DFT results

| Compound | Symmetry | Theory | Lowest optical phonon frequency at Γ (imaginary shown as negative) [cm-1] |
|---|---|---|---|
| Y2Ni2Te | P-6m2 | PBEsol | 86.40 |
| Ru2PtCuAl2 | P4/mmm | PBEsol | 87.39 |
| CoAg3Cu2 | C2/m | EAM (force field) | 74.34 |
| V3Cr4 | R3m | SevenNet-l3i5 (machine-learned potential) | 162.6 |
| AuCuSn2 | R-3 | PET-MAD-S 1.6 (machine-learned potential) | 47.69 |
| AuSn2Sb | R3m | MACE-MPA-0 (machine-learned potential) | 50.46 |
| Y2Pt2Sn | P4/mbm | MACE-MPA-0 (machine-learned potential) | 43.26 |
| Sr3Al2O6 | I4/mmm | PBEsol | 98.66 |